When [Y(SO4)2(H2O)7]- (solvent: water) (capped square antiprismatic, singlet, ligand bound by 2 sulfuryl O; ligand, in any protonation state: sulfate) is calculated with B3LYP-D4/C-PCM with no outer waters, the shortest bond length from Y to the ligand's sulfuryl O is 2.356 Å, the longest bond length from Y to the ligand's sulfuryl O is 2.482 Å, the shortest Y–Ow bond distance is 2.377 Å and the longest Y–O(H2O) bond is 2.514 Å.